Computed values

Q: What does DFT-r2SCAN give for the (110) surface of CrIr5 in P4/mmm (7.6 Å film)?
A: The mean distance to the nearest neighbour is 2.620 Å, the distance between the film's outermost nuclei is 6.064 Å and the shortest distance between two atoms is 2.577 Å.

Task: estimate the DFT-HSE06 result for the (111) surface of NpO2 in Fm-3m (12.3 Å film) (remark: doubtful: it includes the strain energy of another functional's geometry).
Answer: surface energy 0.78 J/m²